vdW-DF3-opt1 gives TaTiPtAl<sub>3</sub> (P6<sub>3</sub>mc, hexagonal) a density of states within about 0.4 eV of the Fermi level of 0.708 states/eV per atom.

LDA gives CaPdPb<sub>4</sub> (Cmcm, orthorhombic) a density of states within about 0.4 eV of the Fermi level of 0.491 states/eV per atom.

r2SCAN predicts that W<sub>2</sub>Mo<sub>2</sub>CrN<sub>5</sub> (P3m1, trigonal) (P3m1 ordering, 9% unlike pairs) has a density of states within about 0.4 eV of the Fermi level of 0.666 states/eV per atom.

r2SCAN gives Ti7Ni6 (R-3m) (-0.75% biaxial strain in the (0001) plane) a density of states within about 0.4 eV of the Fermi level of 1.136 states/eV per atom, an energy relative to the unstrained cell of 1.318 meV/atom and a mean in-plane stress, positive in tension of -2.333 GPa.